{"formula": "(V_N + O) near the interface of polar-oriented Al0.25Ga0.75N with overlying Si3N4", "case": "3.9 Å from interface 1 on the Al0.25Ga0.75N side, metal-face Al0.25Ga0.75N(0001) in contact with Si3N4", "xc": "DFT (r2SCAN)", "remark": "one site in one model; shallow levels aren't counted", "stable charge across the gap of Al0.25Ga0.75N [e]": 1}